Simulation summary

## Cs2BiSbO4 (C2)
DFT-PBE results
G_H: 9.38 GPa
Young's modulus E in the Hill approximation: 24.10 GPa

## PtPdSe2TeS, nanosheet
PET-OMAD-S (machine-learned potential) results
enthalpy of mixing from the two-dimensional end members PtPdSe2S2 and PtPdSe2Te2 of the same structure type: 9.815 meV per atom